DFT results

* CeLi2IBr5 [Cm, no. 8]: r2SCAN+rVV10 volume 29.8 Å³ per atom
* SnPdTh [P-62m, no. 189]: r²SCAN density 10.33 g/cm³, cohesive energy 5.15 eV/atom, states at Fermi level 0.146 per eV per atom
* Li2SrBi2 [P4/nmm]: r2SCAN+rVV10, from the optical spectrum plasma energy of the free electrons 4.77 eV
* ReIrSi2 [P21]: r²SCAN density 13.17 g/cm³, cohesive energy 6.43 eV/atom, states at Fermi level 0.086 per eV per atom
* WNbRbO6 [Imma, no. 74]: r²SCAN formation energy -2.60 eV per atom
* CdNiLaH2 [P6_3/mmc, no. 194]: r²SCAN density 7.03 g/cm³, energy above competing phases 62 meV/atom, cohesive energy 3.28 eV/atom, states at Fermi level 0.56 per eV per atom
* Zr2GeAs [Cmcm]: PET-OMAD rise of pressure for each kelvin at fixed volume and 300 K by a learned potential 4.56 MPa/K
* Ta2Mg6SiC [P3m1, no. 156]: r²SCAN volume 18.8 Å³ per atom
* LiTaB4 [P6/mmm]: GGA-PBEsol product of λ and the phonons' mean square energy 658 meV², logarithmic mean energy of the phonons that couple 40.4 meV
* Li2AlF5 [C2/m]: r²SCAN density 2.69 g/cm³, energy above competing phases 15 meV/atom, cohesive energy 4.92 eV/atom
* SbSeCl [P21/m]: r2SCAN+D4 volume 30.6 Å³ per atom
* CaGeSe2 [P2_1/m, no. 11]: r²SCAN density 3.79 g/cm³, energy above competing phases 51 meV/atom, cohesive energy 3.98 eV/atom
* β-VO(PO4) [Pnma]: r2SCAN+rVV10 density 3.33 g/cm³, energy above competing phases 6 meV/atom, cohesive energy 5.72 eV/atom
* AlLiRb2F6 [I4/mmm, no. 139]: r²SCAN formation energy -3.44 eV per atom
* TlMgTh [P-62m, no. 189]: r²SCAN formation energy -0.20 eV per atom
* Zn2IrMg [Fm-3m, no. 225]: r²SCAN net magnetic moment 0.00 μB per atom
* Pd2LuLi2 [I4/mmm, no. 139]: r²SCAN formation energy -0.60 eV per atom
* BaInGaP2 [P-6m2], temperature: 300: Boltzmann equation in PET-MAD, on a structure that the potential relaxed and DFT didn't share of the lattice thermal conductivity that is tunnelling between modes at 300 K by the Boltzmann equation in a learned potential 2 %, share of the heat-carrying phonons' scattering that is by four-phonon collisions at 300 K by the Boltzmann equation in a learned potential 7 %, free path beyond which half of the heat is carried at 300 K by the Boltzmann equation in a learned potential 44.1 nm
* Na2CaMgSb2 [Pmc21]: r2SCAN+rVV10 formation energy -0.83 eV per atom
* Gd2SnS5 [Pbam]: r2SCAN+rVV10 formation energy -1.70 eV per atom
* ordered CuSe0.75S0.25 [P-43m, no. 215]: r²SCAN net magnetic moment 0.00 μB per atom
* Y2O5C [Cmcm, no. 63]: r2SCAN+D4 net magnetic moment 0.00 μB per atom
* SiAsH [P2_1/m, no. 11]: r2SCAN+rVV10 net magnetic moment 0.00 μB per atom
* CaMgCd [Amm2]: r²SCAN density 3.76 g/cm³, energy above competing phases -4 meV/atom, cohesive energy 1.90 eV/atom, states at Fermi level 0.49 per eV per atom